Simulation summary

- a-SiO2 capped with 2.1 trimethylsiloxy and 2.1 OH groups per nm², Hf atom (bonded to 4 I, and to 2 O of the surface) of intact adsorbed HfI4, adsorption density 0.69 nm⁻²: r2SCAN+rVV10 (remark: one small patch, and a learned potential made the glass; the surface is metastable, as it has a lower form) smallest bond length d(Hf–I) 2.70 angstrom, longest Hf–I bond 2.80 angstrom, length of the shortest bond from hafnium to surface oxygen 2.30 angstrom, d_max(Hf–O) to the surface 2.39 angstrom, vertical position with respect to the top non-H surface atom prior to adsorption -1.4 angstrom